DFT results

formula; symmetry; theory; formation energy [eV per atom]
KZr3O2N2; P6_3/mmc; r2SCAN; -2.31
Sr2Ti6O13; C2/m; r2SCAN+U; -3.33
Sc3Ni6Al2; Im-3m; r2SCAN; -0.59
CdBi2; Pnnm; r2SCAN+rVV10; 0.08